Sr2IrGe (space group Amm2)
functional: DFT-r2SCAN
nearest-neighbour Ir–Ge distance: 2.41 Å
nearest-neighbour Sr–Ge distance: 3.18 Å
nearest-neighbour Sr–Ir distance: 3.19 Å

Ba2Pt (space group P42/mnm)
functional: DFT-r2SCAN
plasma energy: 2.08 eV
Fermi-surface rms average of v_F: 4.60 ×10⁵ m/s
bulk resistivity × electron mean free path: 53.1 ×10⁻¹⁶ Ω m²
lowest plasma frequency ω_p: 2.02 eV
largest principal plasma frequency: 2.12 eV
resistivity–mean free path product along the best axis: 51.1 ×10⁻¹⁶ Ω m²

MgSn5 (space group C2/m, no. 12)
functional: DFT-r2SCAN
Sn 5s contribution to N(E_F) in states per eV per Sn atom: 0.086
Sn 5p contribution to N(E_F) in states per eV per Sn atom: 0.47

Sc7CCl12 (space group R3, no. 146)
functional: DFT-r2SCAN
magnetization: 0.027 T
spin polarization ratio at the Fermi level: -96 %